DFT results

YInN2 (110) surface [P4/mmm], film thickness 4.8 Å / DFT (PBE) / E_surf 0.8 J/m2
ZrGe (zirconium monogermanide) [P63/mmc], (10-10) slab, film thickness 13.2 Å / MACE-MPA-0 (machine-learned potential) / E_surf 1.1 J/m2
CdAs [Pbca], (010) surface, 7.8 Å film / DFT (PBEsol) / E_surf 0.5 J/m2
ZnTe (zinc telluride), (110) slab, film thickness 10.6 Å / r2SCAN meta-GGA (remark: doubtful: it includes the strain energy of another functional's geometry) / E_surf 0.3 J/m2 [measured: surface energy 0.56 J/m² ((110) face, fracture energy, fracture experiments)]
ordered Ga0.75Al0.25As (010) surface [Cm], film thickness 8.1 Å / PBE+D3(BJ) (remark: doubtful: it includes the strain energy of another functional's geometry) / E_surf 0.7 J/m2
dhcp aluminum (0001) surface, film thickness 4.7 Å / SCAN / E_surf 0.9 J/m2 [measured: Al (Fm-3m): mean surface energy 0.98 J/m²]
NbW2Mo2 (010) surface [Fmmm], film thickness 6.7 Å / MACE-MPA-0 (machine-learned potential) / E_surf 2.9 J/m2
tetragonal rutile vanadium dioxide (001) surface, film thickness 4.1 Å / revPBE (remark: doubtful: it includes the strain energy of another functional's geometry) / E_surf 1.2 J/m2